DFT results

Calculations on Si(P) in CaCuP in P6_3/mmc, hexagonal (1 in 8) with DFT-LDA (remark: doubtful: it includes the strain energy of another functional's geometry) yield a substitution energy of 1.5 eV.
With vdW-DF-C09, we obtain for N(S) (6-fold site) in CsFeS2 in Imm2, orthorhombic (1 in 16) (remark: doubtful: it includes the strain energy of another functional's geometry) a substitution energy of 1.5 eV.